Calculated properties

r2SCAN meta-GGA gives an O atom (bonded to 1 Ga and 3 Zn; 3.80 Å from the defect) at an O vacancy (charge +2; the missing O was bonded to 2 In and 2 Zn; nearest metals Zn at 2.1 Å, In at 2.2 Å, In at 2.3 Å, Zn at 2.4 Å and Zn at 3.2 Å) in amorphous 5:1:6 indium-gallium-zinc oxide (remark: not checked against measurements; a learned potential made the glass; without the cell's charged background, about 0.2 eV higher per unit of positive charge; with the core hole its sign may differ) an initial-state ΔBE(O 1s) vs. the O mean in the defect-free film of 0.62 eV and an initial-state ΔBE(O 1s) vs. the same atom without the defect of 0.08 eV.

r2SCAN meta-GGA predicts that an O atom (bonded to 1 In and 2 Zn; to 2 In and 2 Zn without the defect; 3.00 Å from the defect) at an O vacancy (charge +2; the missing O was bonded to 1 In and 2 Zn; nearest metals Zn at 2.0 Å, Zn at 2.1 Å, In at 2.2 Å, Zn at 3.4 Å and Zn at 3.6 Å) in amorphous indium zinc oxide with an atomic In:Zn ratio of 1:1 (remark: not checked against measurements; a learned potential made the glass; without the cell's charged background, about 0.2 eV higher per unit of positive charge; with the core hole its sign may differ) has an initial-state ΔBE(O 1s) vs. the O mean in the defect-free film of -0.22 eV and an initial-state ΔBE(O 1s) vs. the same atom without the defect of -0.27 eV.

r2SCAN meta-GGA gives an O atom (bonded to 2 Ga and 1 Zn; 3.60 Å from the defect) at interstitial H (charge -1; as a hydroxyl; nearest metals Zn at 2.4 Å, In at 2.6 Å, Ga at 2.6 Å, Ga at 2.6 Å and Zn at 2.7 Å) in amorphous In-Ga-Zn oxide (In:Ga:Zn = 1:3:6) (remark: not checked against measurements; a learned potential made the glass; metals trap two of the electrons, and in HSE06 such forms are almost never as stable as charge +1; without the cell's charged background, about 0.2 eV higher per unit of positive charge; with the core hole its sign may differ) an initial-state ΔBE(O 1s) vs. the O mean in the defect-free film of -0.08 eV and an initial-state ΔBE(O 1s) vs. the same atom without the defect of -0.15 eV.

r2SCAN meta-GGA gives an O atom (bonded to 1 In and 2 Ga; 3.66 Å from the defect) at an O vacancy (charge +2; the missing O was bonded to 3 Ga; nearest metals Ga at 1.8 Å, Ga at 2.1 Å, Ga at 2.8 Å, In at 3.1 Å and Ga at 3.5 Å) in amorphous indium gallium oxide with an atomic In:Ga ratio of 1:2 (remark: not checked against measurements; a learned potential made the glass; without the cell's charged background, about 0.2 eV higher per unit of positive charge; with the core hole its sign may differ) an initial-state ΔBE(O 1s) vs. the O mean in the defect-free film of -0.75 eV and an initial-state ΔBE(O 1s) vs. the same atom without the defect of -0.14 eV.

r2SCAN meta-GGA gives an O atom (bonded to 1 In and 2 Ga; 2.99 Å from the defect) at interstitial H (charge -1; as a hydroxyl; nearest metals Ga at 2.5 Å, Ga at 2.5 Å, Ga at 2.7 Å, Ga at 2.9 Å and Zn at 2.9 Å) in amorphous 1:4:1 indium-gallium-zinc oxide (remark: not checked against measurements; a learned potential made the glass; metals trap two of the electrons, and in HSE06 such forms are almost never as stable as charge +1; includes a lasting rearrangement of the glass; without the cell's charged background, about 0.2 eV higher per unit of positive charge; with the core hole its sign may differ) an initial-state ΔBE(O 1s) vs. the O mean in the defect-free film of -0.75 eV and an initial-state ΔBE(O 1s) vs. the same atom without the defect of -0.44 eV.

r2SCAN meta-GGA predicts that an O atom (neighbours Ga at 1.82 Å (which has 4 O), Zn at 1.93 Å (4 O), Ga at 1.93 Å (4 O); 2.91 Å from the defect) at an O vacancy (charge 0; the missing O was bonded to 2 In and 1 Ga; nearest metals Ga at 1.5 Å, In at 1.7 Å, In at 2.2 Å, Ga at 3.3 Å and Ga at 3.5 Å) in amorphous 1:1:2 indium-gallium-zinc oxide (remark: not checked against measurements; a learned potential made the glass; with the core hole its sign may differ) has an initial-state ΔBE(O 1s) vs. the O mean in the defect-free film of 0.09 eV and an initial-state ΔBE(O 1s) vs. the same atom without the defect of -0.47 eV.

r2SCAN meta-GGA gives an O atom (bonded to 2 Ga and 2 Zn; 2.84 Å from the defect) at an O vacancy holding two H (charge 0; as two H on metals; the missing O was bonded to 1 Ga and 2 Zn; nearest metals Ga at 1.8 Å, Zn at 2.0 Å, Zn at 2.1 Å, Zn at 2.8 Å and Zn at 3.7 Å) in amorphous gallium zinc oxide with an atomic Ga:Zn ratio of 1:1 (remark: not checked against measurements; a learned potential made the glass; with the core hole its sign may differ) an initial-state ΔBE(O 1s) vs. the O mean in the defect-free film of 0.81 eV and an initial-state ΔBE(O 1s) vs. the same atom without the defect of 0.28 eV.

r2SCAN meta-GGA predicts that an O atom (neighbours Ga at 1.88 Å (which has 4 O), Ga at 1.90 Å (3 O), Zn at 2.03 Å (4 O), Ga at 2.21 Å (5 O); 2.71 Å from the defect) at interstitial H (charge -1; as H on metal; nearest metals Ga at 1.5 Å, Ga at 2.7 Å, Ga at 2.8 Å, Ga at 3.2 Å and Zn at 3.4 Å) in amorphous Ga-Zn oxide (Ga:Zn = 5:1) (remark: not checked against measurements; a learned potential made the glass; usually not the lowest form at this charge; without the cell's charged background, about 0.2 eV higher per unit of positive charge; with the core hole its sign may differ) has an initial-state ΔBE(O 1s) vs. the O mean in the defect-free film of 0.67 eV and an initial-state ΔBE(O 1s) vs. the same atom without the defect of 0.56 eV.

r2SCAN meta-GGA predicts that an O atom (bonded to 3 Ga; 2.23 Å from the defect) at interstitial H (charge -1; as H on metal; nearest metals Ga at 1.7 Å, Ga at 1.8 Å, Ga at 2.6 Å, Ga at 2.9 Å and Ga at 3.2 Å) in amorphous Ga2O3 (remark: not checked against measurements; a learned potential made the glass; usually not the lowest form at this charge; without the cell's charged background, about 0.2 eV higher per unit of positive charge; with the core hole its sign may differ) has an initial-state ΔBE(O 1s) vs. the O mean in the defect-free film of 0.09 eV and an initial-state ΔBE(O 1s) vs. the same atom without the defect of -0.82 eV.

r2SCAN meta-GGA gives an O atom (bonded to 4 In; 2.67 Å from the defect) (the higher in shift of 2 such) at an O vacancy holding two H (charge 0; as two H on metals; the missing O was bonded to 3 In and 1 Ga; nearest metals In at 2.1 Å, Ga at 2.2 Å, In at 2.3 Å, In at 2.4 Å and In at 3.3 Å) in amorphous indium gallium oxide with an atomic In:Ga ratio of 3:1 (remark: not checked against measurements; a learned potential made the glass; with the core hole its sign may differ) an initial-state ΔBE(O 1s) vs. the O mean in the defect-free film of 0.24 eV and an initial-state ΔBE(O 1s) vs. the same atom without the defect of 0.11 eV.

r2SCAN meta-GGA predicts that an O atom (bonded to 2 In and 1 Zn; to 2 In and 2 Zn without the defect; 3.56 Å from the defect) at interstitial H (charge +1; as a hydroxyl; nearest metals In at 2.6 Å, In at 2.6 Å, In at 2.6 Å, In at 2.8 Å and In at 3.4 Å) in amorphous indium zinc oxide with an atomic In:Zn ratio of 5:1 (remark: not checked against measurements; a learned potential made the glass; without the cell's charged background, about 0.2 eV higher per unit of positive charge; with the core hole its sign may differ) has an initial-state ΔBE(O 1s) vs. the O mean in the defect-free film of -0.27 eV and an initial-state ΔBE(O 1s) vs. the same atom without the defect of 0.07 eV.

r2SCAN meta-GGA predicts that an O atom (neighbours Zn at 1.95 Å (which has 4 O), Zn at 2.02 Å (5 O), Zn at 2.06 Å (5 O), In at 2.29 Å (4 O); 2.26 Å from the defect) at an O vacancy with one H 4.0 Å away (charge -1; as H on metal; the missing O was bonded to 4 Zn; the metals nearest to the vacant site are In at 1.9 Å, Zn at 2.0 Å, Zn at 2.0 Å, Zn at 2.0 Å and In at 3.2 Å) in amorphous indium zinc oxide with an atomic In:Zn ratio of 1:5 (remark: not checked against measurements; a learned potential made the glass; it may ionize in a larger cell; metals trap two of the electrons, and in HSE06 such forms are almost never as stable as charge +1; without the cell's charged background, about 0.2 eV higher per unit of positive charge; with the core hole its sign may differ) has an initial-state ΔBE(O 1s) vs. the O mean in the defect-free film of -0.59 eV and an initial-state ΔBE(O 1s) vs. the same atom without the defect of -0.56 eV.

r2SCAN meta-GGA gives an O atom (bonded to 2 In, 1 Ga and 1 Zn; 3.43 Å from the defect) at an O vacancy with one H 4.0 Å away (charge -1; as H on metal; the missing O was bonded to 1 In, 1 Ga and 1 Zn; the metals nearest to the vacant site are Ga at 1.4 Å, In at 1.7 Å, Zn at 2.2 Å, Zn at 3.3 Å and In at 3.5 Å) in InGaZnO4 (amorphous) (remark: not checked against measurements; a learned potential made the glass; metals trap two of the electrons, and in HSE06 such forms are almost never as stable as charge +1; without the cell's charged background, about 0.2 eV higher per unit of positive charge; with the core hole its sign may differ) an initial-state ΔBE(O 1s) vs. the O mean in the defect-free film of 0.21 eV and an initial-state ΔBE(O 1s) vs. the same atom without the defect of -0.27 eV.

r2SCAN meta-GGA predicts that an O atom (bonded to 1 Ga and 2 Zn; 2.86 Å from the defect) at an O vacancy holding one H (charge +1; as H on metal; the missing O was bonded to 1 Ga and 3 Zn; nearest metals Zn at 1.8 Å, Zn at 1.9 Å, Zn at 2.8 Å, Ga at 3.0 Å and Zn at 3.2 Å) in amorphous gallium zinc oxide with an atomic Ga:Zn ratio of 1:2 (remark: not checked against measurements; a learned potential made the glass; includes a lasting rearrangement of the glass; without the cell's charged background, about 0.2 eV higher per unit of positive charge; with the core hole its sign may differ) has an initial-state ΔBE(O 1s) vs. the O mean in the defect-free film of -0.28 eV and an initial-state ΔBE(O 1s) vs. the same atom without the defect of 0.13 eV.

r2SCAN meta-GGA gives an O atom (bonded to 1 In and 2 Ga; to 2 In and 2 Ga without the defect; 3.88 Å from the defect) at an O vacancy (charge 0; the missing O was bonded to 1 In and 2 Ga; nearest metals In at 1.7 Å, Ga at 1.8 Å, Ga at 2.6 Å, Ga at 3.1 Å and In at 3.8 Å) in amorphous In-Ga-Zn oxide (In:Ga:Zn = 3:2:1) (remark: not checked against measurements; a learned potential made the glass; with the core hole its sign may differ) an initial-state ΔBE(O 1s) vs. the O mean in the defect-free film of 0.31 eV and an initial-state ΔBE(O 1s) vs. the same atom without the defect of -0.08 eV.

r2SCAN meta-GGA gives an O atom (bonded to 3 In and 1 Zn; 3.09 Å from the defect) at an O vacancy holding one H (charge +1; as H on metal; the missing O was bonded to 2 In and 2 Zn; nearest metals Zn at 1.9 Å, Zn at 1.9 Å, In at 2.1 Å, In at 2.5 Å and Zn at 3.7 Å) in amorphous 3:1:1 indium-gallium-zinc oxide (remark: not checked against measurements; a learned potential made the glass; without the cell's charged background, about 0.2 eV higher per unit of positive charge; with the core hole its sign may differ) an initial-state ΔBE(O 1s) vs. the O mean in the defect-free film of 0.32 eV and an initial-state ΔBE(O 1s) vs. the same atom without the defect of 0.06 eV.